We ran PBEsol on YHfAl in P4/nmm and found that its elastic constant C33 is 113.1 GPa, its elastic constant C44 is 25.58 GPa, its Drude plasma energy (mean over directions) is 2.716 eV, its Drude plasma energy (in the basal plane) is 2.763 eV, its Drude plasma energy (along c) is 2.620 eV and its resistivity times mean free path, ρλ (mean over directions) is 18.84 10⁻¹⁶ Ω m².

We ran PBEsol on TaWMoC3 in R3 and found that its elastic constant C33 is 875.1 GPa, its elastic constant C44 is 225.9 GPa, its Drude plasma energy (mean over directions) is 4.606 eV, its Drude plasma energy (in the basal plane) is 4.701 eV, its Drude plasma energy (along c) is 4.409 eV and its resistivity times mean free path, ρλ (mean over directions) is 10.80 10⁻¹⁶ Ω m².

When Hf2CO in P4/nmm is calculated with GAM, the elastic constant C33 is 354.4 GPa, the elastic constant C44 is 67.17 GPa, the Poisson's ratio (Hill average) is 0.270, the longitudinal speed of sound in a polycrystal is 5.028 km/s, the transverse speed of sound in a polycrystal is 2.822 km/s and the elastic Debye temperature is 405.4 K.

We ran PBEsol on Al$_{6}$Zr$_{2}$Sc in P6/mmm and found that its elastic constant C33 is 184.6 GPa, its elastic constant C44 is 88.81 GPa, its Poisson's ratio (Hill average) is 0.203, its longitudinal speed of sound in a polycrystal is 7.200 km/s, its transverse speed of sound in a polycrystal is 4.394 km/s and its elastic Debye temperature is 554.0 K.

When W8Pd in I4/mmm is calculated with PBEsol, the elastic constant C33 is 458.3 GPa, the elastic constant C44 is 113.4 GPa, the Poisson's ratio (Hill average) is 0.351, the longitudinal speed of sound in a polycrystal is 4.829 km/s, the transverse speed of sound in a polycrystal is 2.314 km/s and the elastic Debye temperature is 309.7 K.

When LuY$_{2}$Mg$_{3}$ in P4/mmm is calculated with PBEsol, the elastic constant C33 is 54.01 GPa, the elastic constant C44 is 42.66 GPa and the Poisson's ratio (Hill average) is 0.291.

When CuK$_{4}$TlO$_{2}$S in P4/mmm is calculated with LDA, the elastic constant C33 is 88.45 GPa, the elastic constant C44 is 7.24 GPa, the Poisson's ratio (Hill average) is 0.336, the longitudinal speed of sound in a polycrystal is 3.768 km/s, the transverse speed of sound in a polycrystal is 1.872 km/s and the elastic Debye temperature is 213.8 K.

We ran PBEsol on Zn$_{3}$AgSc$_{3}$Si$_{2}$ in P$\bar{6}$2m and found that its elastic constant C33 is 183.1 GPa, its elastic constant C44 is 86.16 GPa, its Poisson's ratio (Hill average) is 0.239, its longitudinal speed of sound in a polycrystal is 5.992 km/s, its transverse speed of sound in a polycrystal is 3.507 km/s and its elastic Debye temperature is 454.5 K.

When NiCuCa$_{2}$Ge$_{2}$ in P$\bar{4}$m2 is calculated with PBEsol, the elastic constant C33 is 93.81 GPa, the elastic constant C44 is 34.66 GPa, the Drude plasma energy (mean over directions) is 4.085 eV, the Drude plasma energy (in the basal plane) is 4.753 eV, the Drude plasma energy (along c) is 2.211 eV and the resistivity times mean free path, ρλ (mean over directions) is 14.29 10⁻¹⁶ Ω m².

When Hf3NbAl2C2 in P3m1 is calculated with PBEsol, the elastic constant C33 is 268.0 GPa, the elastic constant C44 is 119.9 GPa, the Poisson's ratio (Hill average) is 0.206, the longitudinal speed of sound in a polycrystal is 5.713 km/s, the transverse speed of sound in a polycrystal is 3.477 km/s and the elastic Debye temperature is 456.7 K.

We ran PBEsol on GaV$_{4}$SiN$_{2}$ in P$\bar{6}$m2 and found that its elastic constant C33 is 340.6 GPa, its elastic constant C44 is 152.4 GPa, its Poisson's ratio (Hill average) is 0.273, its longitudinal speed of sound in a polycrystal is 7.522 km/s, its transverse speed of sound in a polycrystal is 4.206 km/s and its elastic Debye temperature is 624.5 K.

We ran PBEsol on BeCdGe$_{2}$Bi$_{4}$ in I$\bar{4}$ and found that its elastic constant C33 is 61.17 GPa, its elastic constant C44 is 22.69 GPa, its Poisson's ratio (Hill average) is 0.325, its longitudinal speed of sound in a polycrystal is 3.001 km/s, its transverse speed of sound in a polycrystal is 1.528 km/s and its elastic Debye temperature is 162.6 K.

When Cs2TiI2Br4 in I4/mmm is calculated with PBEsol, the elastic constant C33 is 14.81 GPa, the elastic constant C44 is 7.84 GPa, the highest zone-centre vibration of the computed cell is 252.5 cm⁻¹, the Poisson's ratio (Hill average) is 0.271, the longitudinal speed of sound in a polycrystal is 2.049 km/s and the transverse speed of sound in a polycrystal is 1.149 km/s.

We ran PBEsol on YZnGa3 in I4mm and found that its elastic constant C33 is 152.9 GPa, its elastic constant C44 is 2.06 GPa, its Drude plasma energy (mean over directions) is 4.064 eV, its Drude plasma energy (in the basal plane) is 4.615 eV, its Drude plasma energy (along c) is 2.635 eV and its resistivity times mean free path, ρλ (mean over directions) is 25.40 10⁻¹⁶ Ω m².

We ran PBEsol on CdHfN2 in R-3m and found that its elastic constant C33 is 293.9 GPa, its elastic constant C44 is 27.03 GPa and its Poisson's ratio (Hill average) is 0.342.

We ran PBEsol on ZnTi$_{2}$Zr$_{3}$ in P4/mmm and found that its elastic constant C33 is 124.6 GPa, its elastic constant C44 is 59.06 GPa, its Poisson's ratio (Hill average) is 0.360, its longitudinal speed of sound in a polycrystal is 4.811 km/s, its transverse speed of sound in a polycrystal is 2.253 km/s and its elastic Debye temperature is 282.8 K.

We ran rVV10 on ordered TiS$_{0.5}$SeTe$_{0.5}$ in P3m1 and found that its elastic constant C33 is 43.76 GPa, its elastic constant C44 is 11.43 GPa and its Poisson's ratio (Hill average) is 0.260.

When Al$_{3}$MgBa in I$\bar{4}$m2 is calculated with PBEsol, the elastic constant C33 is 88.02 GPa, the elastic constant C44 is 46.32 GPa, the Drude plasma energy (mean over directions) is 3.831 eV, the Drude plasma energy (in the basal plane) is 4.207 eV, the Drude plasma energy (along c) is 2.939 eV and the resistivity times mean free path, ρλ (mean over directions) is 21.70 10⁻¹⁶ Ω m².

We ran PBEsol on Mg2Rh4AlSi in P4/mmm and found that its elastic constant C33 is 322.1 GPa, its elastic constant C44 is 95.17 GPa, its Poisson's ratio (Hill average) is 0.272, its longitudinal speed of sound in a polycrystal is 6.308 km/s, its transverse speed of sound in a polycrystal is 3.528 km/s and its elastic Debye temperature is 492.8 K.

We ran PBEsol+U+D4 on CaBaOS in P6$_{3}$mc and found that its elastic constant C33 is 66.38 GPa, its elastic constant C44 is 24.91 GPa, its Poisson's ratio (Hill average) is 0.343, its longitudinal speed of sound in a polycrystal is 4.593 km/s, its transverse speed of sound in a polycrystal is 2.243 km/s and its elastic Debye temperature is 257.5 K.

When SnAl$_{2}$I$_{6}$ in R3 is calculated with PBEsol+D3(BJ), the elastic constant C33 is 31.97 GPa, the elastic constant C44 is 8.23 GPa, the highest zone-centre vibration of the computed cell is 464.2 cm⁻¹ and the Poisson's ratio (Hill average) is 0.313.

We ran PBEsol on Ag4Cu2Ga in I4/mmm and found that its elastic constant C33 is 115.8 GPa, its elastic constant C44 is 68.37 GPa, its Poisson's ratio (Hill average) is 0.370, its longitudinal speed of sound in a polycrystal is 4.106 km/s, its transverse speed of sound in a polycrystal is 1.867 km/s and its elastic Debye temperature is 248.3 K.

We ran PBEsol on InPd$_{5}$Sb in P4/mmm and found that its elastic constant C33 is 202.1 GPa, its elastic constant C44 is 79.90 GPa, its Poisson's ratio (Hill average) is 0.348, its longitudinal speed of sound in a polycrystal is 4.634 km/s, its transverse speed of sound in a polycrystal is 2.239 km/s and its elastic Debye temperature is 291.9 K.

When CuIn5S4Se4 in P-42m is calculated with PBEsol, the elastic constant C33 is 45.70 GPa, the elastic constant C44 is 23.90 GPa, the Poisson's ratio (Hill average) is 0.271, the longitudinal speed of sound in a polycrystal is 3.335 km/s, the transverse speed of sound in a polycrystal is 1.868 km/s and the elastic Debye temperature is 209.8 K.